Computed values

ordered Cs2S0.5Se0.5 (P4/mmm) by PET-OMat-S (machine-learned potential) => single-crystal elastic constant C44 4.65 GPa, VRH Poisson's ratio 0.306, longitudinal sound velocity vl (polycrystalline) 2.380 km s⁻¹, aggregate shear-wave velocity VS 1.257 km s⁻¹, Debye temperature ΘD from the average sound velocity 114.3 K
intermetallic Sc5Co4Fe (P4/mmm) by PET-OMat-S (machine-learned potential) => single-crystal elastic constant C44 45.89 GPa, VRH Poisson's ratio 0.305, longitudinal sound velocity vl (polycrystalline) 5.681 km s⁻¹, aggregate shear-wave velocity VS 3.008 km s⁻¹, Debye temperature ΘD from the average sound velocity 404.3 K
Hf2CTe (R-3m) by PET-MAD-S 1.6 (machine-learned potential) => single-crystal elastic constant C44 97.77 GPa, VRH Poisson's ratio 0.204, longitudinal sound velocity vl (polycrystalline) 4.836 km s⁻¹, aggregate shear-wave velocity VS 2.947 km s⁻¹, Debye temperature ΘD from the average sound velocity 372.6 K
Na2PbCdCl6 (sodium lead cadmium chloride) (R3) by SevenNet-l3i5 (machine-learned potential) => single-crystal elastic constant C44 10.37 GPa, VRH Poisson's ratio 0.330, longitudinal sound velocity vl (polycrystalline) 3.155 km s⁻¹, aggregate shear-wave velocity VS 1.588 km s⁻¹, Debye temperature ΘD from the average sound velocity 175.0 K
intermetallic ZrSn2Ga (I4/mmm) by DFT (LDA) => single-crystal elastic constant C44 13.26 GPa
intermetallic CoNi2Mn (R-3m) by PET-OMat-S (machine-learned potential) => single-crystal elastic constant C44 83.83 GPa, VRH Poisson's ratio 0.248, longitudinal sound velocity vl (polycrystalline) 5.679 km s⁻¹, aggregate shear-wave velocity VS 3.288 km s⁻¹, Debye temperature ΘD from the average sound velocity 491.1 K
Mg3Hg4S5Se2 (R3m) by PET-OMAD-S (machine-learned potential) => single-crystal elastic constant C44 10.80 GPa, VRH Poisson's ratio 0.390, longitudinal sound velocity vl (polycrystalline) 3.561 km s⁻¹, aggregate shear-wave velocity VS 1.515 km s⁻¹, Debye temperature ΘD from the average sound velocity 174.2 K
FeNi5 (P-6m2) by PET-OMat-S (machine-learned potential) => single-crystal elastic constant C44 61.46 GPa, VRH Poisson's ratio 0.303, longitudinal sound velocity vl (polycrystalline) 5.614 km s⁻¹, aggregate shear-wave velocity VS 2.986 km s⁻¹, Debye temperature ΘD from the average sound velocity 447.5 K
stannite Cu2CdSnS4 (I-42m) by PET-OMAD-S (machine-learned potential) => single-crystal elastic constant C44 31.06 GPa, VRH Poisson's ratio 0.355, longitudinal sound velocity vl (polycrystalline) 4.577 km s⁻¹, aggregate shear-wave velocity VS 2.171 km s⁻¹, Debye temperature ΘD from the average sound velocity 264.9 K
VMn3Ge2C2 (P3m1) by PET-OMat-S (machine-learned potential) => single-crystal elastic constant C44 75.56 GPa, VRH Poisson's ratio 0.306, longitudinal sound velocity vl (polycrystalline) 6.101 km s⁻¹, aggregate shear-wave velocity VS 3.226 km s⁻¹, Debye temperature ΘD from the average sound velocity 477.6 K
ZrTi2N3 (zirconium titanium nitride) (P-6m2) by PET-OMAD-S (machine-learned potential) => single-crystal elastic constant C44 111.7 GPa, VRH Poisson's ratio 0.258, longitudinal sound velocity vl (polycrystalline) 8.275 km s⁻¹, aggregate shear-wave velocity VS 4.725 km s⁻¹, Debye temperature ΘD from the average sound velocity 723.5 K
EuAgTeF (P4/nmm) by DFT (r2SCAN) => single-crystal elastic constant C44 27.09 GPa, largest local magnetic moment (spin contribution) 6.843 μ_B, VRH Poisson's ratio 0.308, longitudinal sound velocity vl (polycrystalline) 3.336 km s⁻¹, aggregate shear-wave velocity VS 1.757 km s⁻¹, Debye temperature ΘD from the average sound velocity 207.9 K
Au2In3Sb (P-4m2) by PET-OMat-S (machine-learned potential) => single-crystal elastic constant C44 6.61 GPa, VRH Poisson's ratio 0.422, longitudinal sound velocity vl (polycrystalline) 2.511 km s⁻¹, aggregate shear-wave velocity VS 0.924 km s⁻¹, Debye temperature ΘD from the average sound velocity 106.4 K
Zr2HfN (P63/mmc) by PET-OMAD-S (machine-learned potential) => single-crystal elastic constant C44 40.10 GPa, VRH Poisson's ratio 0.298, longitudinal sound velocity vl (polycrystalline) 4.710 km s⁻¹, aggregate shear-wave velocity VS 2.526 km s⁻¹, Debye temperature ΘD from the average sound velocity 324.1 K
intermetallic NbV5Sn2 (P-4m2) by PET-OMat-S (machine-learned potential) => single-crystal elastic constant C44 24.38 GPa, VRH Poisson's ratio 0.374, longitudinal sound velocity vl (polycrystalline) 5.057 km s⁻¹, aggregate shear-wave velocity VS 2.268 km s⁻¹, Debye temperature ΘD from the average sound velocity 302.4 K
Zr6Al2P (zirconium aluminum phosphide) (P-62m) by PET-MAD-S 1.6 (machine-learned potential) => single-crystal elastic constant C44 51.81 GPa, VRH Poisson's ratio 0.308, longitudinal sound velocity vl (polycrystalline) 5.322 km s⁻¹, aggregate shear-wave velocity VS 2.805 km s⁻¹, Debye temperature ΘD from the average sound velocity 341.0 K
B5P3AsSb (R3m) by DFT (PBEsol) => single-crystal elastic constant C44 114.2 GPa, VRH Poisson's ratio 0.173, Vickers hardness predicted by an empirical model 18.21 GPa, longitudinal sound velocity vl (polycrystalline) 8.387 km s⁻¹, aggregate shear-wave velocity VS 5.271 km s⁻¹, Debye temperature ΘD from the average sound velocity 732.0 K
CsNaCdTe2 (cesium sodium cadmium telluride) (I-4m2) by PET-OMat-S (machine-learned potential) => single-crystal elastic constant C44 5.80 GPa, VRH Poisson's ratio 0.276, longitudinal sound velocity vl (polycrystalline) 2.368 km s⁻¹, aggregate shear-wave velocity VS 1.317 km s⁻¹, Debye temperature ΘD from the average sound velocity 129.8 K
Au2Ag3In (P-6m2) by SevenNet-l3i5 (machine-learned potential) => single-crystal elastic constant C44 18.65 GPa, VRH Poisson's ratio 0.435, longitudinal sound velocity vl (polycrystalline) 3.072 km s⁻¹, aggregate shear-wave velocity VS 1.040 km s⁻¹, Debye temperature ΘD from the average sound velocity 132.3 K
YAg3P (P4mm) by PET-OMat-S (machine-learned potential) => single-crystal elastic constant C44 29.51 GPa, VRH Poisson's ratio 0.290, longitudinal sound velocity vl (polycrystalline) 4.126 km s⁻¹, aggregate shear-wave velocity VS 2.243 km s⁻¹, Debye temperature ΘD from the average sound velocity 273.6 K
SrIrGe2 (strontium iridium germanide) (R-3m) by PET-OMAD-S (machine-learned potential) => single-crystal elastic constant C44 40.53 GPa, VRH Poisson's ratio 0.340, longitudinal sound velocity vl (polycrystalline) 3.701 km s⁻¹, aggregate shear-wave velocity VS 1.824 km s⁻¹, Debye temperature ΘD from the average sound velocity 222.1 K
InGa2Al3Sb6 (indium gallium aluminum antimonide) (P3m1) by DFT (PBEsol) => single-crystal elastic constant C44 24.28 GPa, VRH Poisson's ratio 0.273, Vickers hardness predicted by an empirical model 4.073 GPa, longitudinal sound velocity vl (polycrystalline) 4.180 km s⁻¹, aggregate shear-wave velocity VS 2.336 km s⁻¹, Debye temperature ΘD from the average sound velocity 249.6 K
Zn6S2Se3Te (P3m1) by Stillinger-Weber (force field) => single-crystal elastic constant C44 29.89 GPa, VRH Poisson's ratio 0.322, longitudinal sound velocity vl (polycrystalline) 5.170 km s⁻¹, aggregate shear-wave velocity VS 2.652 km s⁻¹, Debye temperature ΘD from the average sound velocity 310.9 K
ordered Ga0.2Al0.8N (I-4) by PET-MAD-S 1.6 (machine-learned potential) => single-crystal elastic constant C44 186.0 GPa, VRH Poisson's ratio 0.230, Vickers hardness predicted by an empirical model 19.31 GPa, longitudinal sound velocity vl (polycrystalline) 9.706 km s⁻¹, aggregate shear-wave velocity VS 5.748 km s⁻¹, Debye temperature ΘD from the average sound velocity 862.2 K
CaAgCdSi2 (calcium silver cadmium silicide) (I-4m2) by MACE-MPA-0 (machine-learned potential) => single-crystal elastic constant C44 28.03 GPa, VRH Poisson's ratio 0.312, longitudinal sound velocity vl (polycrystalline) 4.575 km s⁻¹, aggregate shear-wave velocity VS 2.393 km s⁻¹, Debye temperature ΘD from the average sound velocity 291.4 K
NiZnTe (nickel zinc telluride) (F-43m) by DFT (PBEsol) => single-crystal elastic constant C44 36.28 GPa, VRH Poisson's ratio 0.357, longitudinal sound velocity vl (polycrystalline) 4.285 km s⁻¹, aggregate shear-wave velocity VS 2.021 km s⁻¹, Debye temperature ΘD from the average sound velocity 261.7 K
TiVRu2Si4 (titanium vanadium ruthenium silicide) (P4/mmm) by hybrid DFT (HSE06) => single-crystal elastic constant C44 1.17 GPa, VRH Poisson's ratio 0.450, longitudinal sound velocity vl (polycrystalline) 6.093 km s⁻¹, aggregate shear-wave velocity VS 1.843 km s⁻¹, Debye temperature ΘD from the average sound velocity 267.2 K
Ba2Li3Ge (barium lithium germanide) (R-3m) by PET-MAD-S 1.6 (machine-learned potential) (remark: doubtful: it relaxed to a cell whose proportions differ from the given one's by over 8%) => single-crystal elastic constant C44 7.76 GPa, VRH Poisson's ratio 0.273, longitudinal sound velocity vl (polycrystalline) 2.990 km s⁻¹, aggregate shear-wave velocity VS 1.672 km s⁻¹, Debye temperature ΘD from the average sound velocity 180.3 K
LiAlS2 (lithium aluminum sulfide) (P-4m2) by PET-MAD-S 1.6+D3(BJ) (machine-learned potential) => single-crystal elastic constant C44 28.06 GPa, VRH Poisson's ratio 0.290, longitudinal sound velocity vl (polycrystalline) 6.457 km s⁻¹, aggregate shear-wave velocity VS 3.512 km s⁻¹, Debye temperature ΘD from the average sound velocity 435.4 K
intermetallic NbMoRu (P4/nmm) by SevenNet-l3i5 (machine-learned potential) => single-crystal elastic constant C44 49.77 GPa, VRH Poisson's ratio 0.412, longitudinal sound velocity vl (polycrystalline) 5.272 km s⁻¹, aggregate shear-wave velocity VS 2.044 km s⁻¹, Debye temperature ΘD from the average sound velocity 272.7 K
half-Heusler TaPtGa by DFT (LDA) => single-crystal elastic constant C44 102.3 GPa, VRH Poisson's ratio 0.330, longitudinal sound velocity vl (polycrystalline) 4.690 km s⁻¹, aggregate shear-wave velocity VS 2.362 km s⁻¹, Debye temperature ΘD from the average sound velocity 303.4 K
Mo2NbSi2 (molybdenum niobium silicide) (P4/mbm) by SevenNet-l3i5 (machine-learned potential) => single-crystal elastic constant C44 98.58 GPa, VRH Poisson's ratio 0.350, longitudinal sound velocity vl (polycrystalline) 6.426 km s⁻¹, aggregate shear-wave velocity VS 3.088 km s⁻¹, Debye temperature ΘD from the average sound velocity 417.6 K